DFT results

RPBE on r²SCAN geometries predicts that Cd on W's site in WSi2 (I4/mmm) (remark: not checked against measurements; may not be converged with the cell's size) has a defect formation energy of dissolved Cd, chemical potentials fixed by bulk Cd and bulk W of 4.67 eV.